DFT results

RPA+rSE@PBEsol//r2SCAN+rVV10 run on NH3 adsorbate on clean α-quartz SiO2(0001), siloxane-terminated, non-dissociative adsorption, θ = 0.70 nm⁻² (remark: not checked against measurements) finished: adsorption energy (negative if bound) = -0.19 eV
ωB97M-V//r2SCAN+rVV10 run on Si2Cl6 on am-HfO2 with a surface OH concentration of 6.7×10¹⁴ cm⁻², non-dissociative adsorption, θ = 0.84 nm⁻² (remark: not checked against measurements; one small patch, and a learned potential made the glass; at best metastable, as a reacted form is lower in r2SCAN+rVV10) finished: adsorption energy (negative if bound) = -1.83 eV
RPBE-D3//r2SCAN+rVV10 run on MgCp2 adsorbed on bare α-Al2O3(0001), non-dissociative adsorption, θ = 0.73 nm⁻² (remark: not checked against measurements; partly dissociated, with a bond stretched by over 18%) finished: adsorption energy (negative if bound) = -3.58 eV
HSE06-D3//r2SCAN+rVV10 run on MoO2Cl2 on the fully Si–H terminated Si(111) surface, non-dissociative adsorption, θ = 0.87 nm⁻² (remark: not checked against measurements; at best metastable, as a reacted form is lower in r2SCAN+rVV10) finished: adsorption energy (negative if bound) = -0.50 eV
rev-vdW-DF2 run on additional F adatom on Mo(321) already carrying 7.2 F atoms/nm², in-plane cell area 1.11 nm² (remark: this method missed its lab check on clean surfaces) finished: adsorption energy (negative if bound) = -5.20 eV, change in adsorption energy from the clean surface (positive if weaker) = 0.61 eV